First-principles data

tetragonal Nb3MoMn2 [P4/mmm] by DFT (r2SCAN) → Mn quadrupolar coupling magnitude 9.84 MHz, Mn NQR frequency ν_NQR (highest line) 2.95 MHz
orthorhombic Ca2Pt3Al9 [Cmcm] by DFT (r2SCAN) → Pt–Al nearest-neighbor distance 2.57 Å, Ca–Al nearest-neighbor distance 3.04 Å
hexagonal Y3Mg3CuAuAl [P-6] by DFT (r2SCAN) → width of the hyperbolic region 0.00 eV, mean interband ε″ (800–2500 nm) 38
rhombohedral MgNiAl4O8 [R3m] by r²SCAN+U → average partial charge on magnesium by Bader partitioning 1.74 e, average partial charge on nickel by Bader partitioning 1.29 e, average partial charge on aluminum by Bader partitioning 2.58 e, average partial charge on oxygen by Bader partitioning -1.67 e
monoclinic Cu2Au2Ga [C2/c] by DFT (r2SCAN) → C46 -1.4 GPa
monoclinic KSbS2 [C2/c] by r²SCAN+rVV10 → conduction-band effective mass 0.61 m₀
trigonal RbHg2UCl6 [P-3m1] by r²SCAN+rVV10 → centre of gravity of the occupied U 5f states with respect to the top of the valence band -1.28 eV, Cl 3p orbital occupancy per atom 5.3, centre of gravity of the occupied Cl 3p states with respect to the top of the valence band -2.29 eV
cristobalite-type BPO4 [I-4] by DFT (r2SCAN) → Pugh ratio (K/G) 0.98, v_l 7.40 km s⁻¹, transverse elastic wave velocity v_t 4.87 km s⁻¹, average sound velocity 5.33 km s⁻¹, θ_D 725 K, minimal lattice thermal conductivity (k_min) 2.0 W/(m·K)
trigonal Rb3Zn2CoF9 [P-3m1] by r²SCAN+U → mean Bader basin volume V_Bader of Rb 21.5 Å^3, mean Bader basin volume V_Bader of Zn 8.6 Å^3, mean Bader basin volume V_Bader of Co 9.1 Å^3, mean Bader basin volume V_Bader of F 13.1 Å^3
tetragonal Zn2Al [I4/mmm] by DFT (r2SCAN) → density of states at the Fermi level 0.28 per eV per atom
Mg9InAl2 [P4/mmm] by DFT (r2SCAN) → C11 77.1 GPa, C12 33.3 GPa, C13 31.4 GPa, C33 77.8 GPa, C44 29.2 GPa, C66 29.8 GPa
monoclinic CuHg2TeO6 [C2/m] by hybrid DFT (HSE06) → calculated direct band gap 1.53 eV, calculated band gap in the presence of spin-orbit coupling 1.52 eV
Mg2HfO4 [Fd-3m] by DFT (r2SCAN) → Hf 5d orbital occupancy per atom 1.9, centre of gravity of the occupied Hf 5d states with respect to the top of the valence band -2.36 eV, O 2p orbital occupancy per atom 5.2, centre of gravity of the occupied O 2p states with respect to the top of the valence band -1.58 eV
orthorhombic Ag5Au6Sn [Immm] by DFT (r2SCAN) → interband part of Im ε(ω) at a photon energy of 3 eV 6.7, interband part of Im ε(ω) at a photon energy of 5 eV 4.3
ZrSnTe3 [Pnma] by r²SCAN+rVV10 → mean Bader basin volume V_Bader of Zr 15.1 Å^3, mean Bader basin volume V_Bader of Sn 29.4 Å^3, mean Bader basin volume V_Bader of Te 40.2 Å^3
tetragonal HfVAu4 [P4/mmm] by DFT (r2SCAN) → hafnium 5d density of states at the Fermi energy per eV per hafnium atom 0.72, vanadium 3d density of states at the Fermi energy per eV per vanadium atom 0.73, gold 5d density of states at the Fermi energy per eV per gold atom 0.070